DFT results

[PBEsol] RhNiF6 (P312) (remark: doubtful: the moment doesn't fit the electron count, so bands are partly filled on this k-mesh): mean density of states in a window of roughly ±0.4 eV centred on EF = 0.736 states/eV per atom, spin polarization P close to the Fermi level = -39.86 %, largest on-site spin moment = 1.731 μ_B
[HISS] NiRh2Ti (P4/mmm), neutral Ni-on-Rh antisite (Ni(Rh)), 32-atom cell: mean density of states in a window of roughly ±0.4 eV centred on EF = 0.542 states/eV per atom
[r2SCAN] SrCu2O3 (Pmmn), H substituting for O (6-fold site), 1 in 24: mean density of states in a window of roughly ±0.4 eV centred on EF = 0.308 states/eV per atom
[PBEsol] Al2VTi (P4/mmm), Ti-site Hf (Hf(Ti)), 1 in 9: mean density of states in a window of roughly ±0.4 eV centred on EF = 0.774 states/eV per atom
[TPSS] LaBaSiGe (Cmc21): mean density of states in a window of roughly ±0.4 eV centred on EF = 0.677 states/eV per atom
[HISS] AlAg6Mg (P4/mmm), neutral Al vacancy defect (Vac(Al)), 32-atom cell: mean density of states in a window of roughly ±0.4 eV centred on EF = 0.242 states/eV per atom
[HSE06] ZnMoZrHf (F-43m), neutral H at an interstitial site (H(i)), 32-atom cell: mean density of states in a window of roughly ±0.4 eV centred on EF = 0.596 states/eV per atom
[rev-vdW-DF2] Nb3Hf4C7 (C2/m): mean density of states in a window of roughly ±0.4 eV centred on EF = 0.281 states/eV per atom
[rSCAN] Ni4Ti3 (R-3): mean density of states in a window of roughly ±0.4 eV centred on EF = 0.795 states/eV per atom
[optB88-vdW] TaHf2VC4 (R-3m): mean density of states in a window of roughly ±0.4 eV centred on EF = 0.339 states/eV per atom
[PBEsol] Mn3BaO6 (C2/m), O-site C (C(O)) (site 6 of 7), 1 in 24 (remark: not the ground state): mean density of states in a window of roughly ±0.4 eV centred on EF = 0.342 states/eV per atom, spin polarization P close to the Fermi level = -9.48 %, net spin magnetisation per cell = 39.71 μ_B, largest on-site spin moment = 3.058 μ_B
[TASK] BiLa2S (R-3m): mean density of states in a window of roughly ±0.4 eV centred on EF = 0.412 states/eV per atom